Calculated properties

At the DFT-PBEsol level, Ca1 Ga1 Ir1 Zn1 (R3m, rhombohedral) (remark: without LO-TO splitting) shows a top zone-centre optical mode of 231 1/cm. At the rev-vdW-DF2 level, Pb1 Pt3 Si2 Ti3 (Imm2, orthorhombic) shows an average volume per atom of 18 A^3/atom. At the DFT-PBEsol level, Ba1 Be1 Ca1 Sb2 (Cmc21, orthorhombic) shows an average volume per atom of 29 A^3/atom. At the DFT-r2SCAN level, Mg5 O6 Zn1 (P-6m2, hexagonal) (at 8 GPa) shows a length of lattice vector a of 3.418 angstrom, a c-axis length of 12.42 angstrom, a volumetric mass density of 3.738 g/cm³, an average distance from each atom to its closest neighbor of 1.974 angstrom, a shortest O–neighbor distance in the first coordination shell of 1.973 angstrom and a maximum distance from O to its first-shell neighbors of 2.110 angstrom. At the DFT-r2SCAN level, Ir3 Mg1 (Imm2, orthorhombic) shows a N(E) within ~0.4 eV of EF of 0.516 states/eV per atom. According to r2SCAN+SOC, orthorhombic Ti3Sn has a N(E) within ~0.4 eV of EF of 1.026 states/eV per atom. According to PET-MAD-S 1.6+D3(BJ) (machine-learned potential), ordered Rb0.5K0.5O (C2/c, monoclinic) (+2.25% uniaxial deformation along [001], cell otherwise fixed) has a strain energy of 1.442 meV atom⁻¹ and a σ (uniaxial, tension positive) of 0.971 GPa. According to DFT (LDA), TiV2N (P4/nmm) (remark: doubtful: it includes the strain energy of another functional's geometry) has an E_form of -1.1 eV/atom. At the DFT-PBEsol level, ordered MgSe0.5Te0.5 (I-42d, tetragonal) (biaxially strained by +1.5% in the (100) plane) shows a lowest zone-center optical phonon frequency (negative if imaginary) of 58.67 1/cm, an average κL at room temperature of 7.464 W/mK, a lattice thermal conductivity perpendicular to the c axis at room temperature of 7.499 W/mK, a c-axis phonon thermal conductivity κph at room temperature of 7.392 W/mK and an orientation-averaged phonon thermal conductivity at room temperature for isotopically pure material of 7.710 W/mK. At the rVV10 level, Ge1 Te2 (P21/c, monoclinic) shows an average volume per atom of 33 A^3/atom. According to HSE03, ZrTa2Rh9 (P-3m1) (-1% uniaxial strain along [11-20]) has a N(E) within ~0.4 eV of EF of 0.452 states/eV per atom, a strain energy of 1.971 meV atom⁻¹ and a σ (uniaxial, tension positive) of -4.393 GPa. At the DFT-PBEsol level, Bi2 Si1 Zn1 (I-42d, tetragonal) (remark: without LO-TO splitting) shows a top zone-centre optical mode of 301 1/cm. According to DFT (LDA), SiN2 (Pa-3) (+2.4% biaxial strain in the (001) plane) (remark: without LO-TO splitting) has a top zone-centre optical mode of 1011 1/cm. According to DFT-PBEsol, ordered Zn0.5Cd0.5Cu2O3 (Pmm2, orthorhombic) has a N(E) within ~0.4 eV of EF of 0.321 states/eV per atom, a GH of 31.67 GPa, an E_Hill of 85.03 GPa, a VRH Poisson's ratio of 0.343, a longitudinal sound velocity vl (polycrystalline) of 4.438 km/s and a polycrystalline transverse sound velocity of 2.172 km/s. According to SevenNet-l3i5 (machine-learned potential), ordered Si0.5Ge0.125Sn0.375 (Cm, monoclinic) has a compression modulus of 63 GPa. At the WC level, Ca1 Cd2 Se4 Zn1 (R3m, rhombohedral) shows a me* of 0.10 m₀.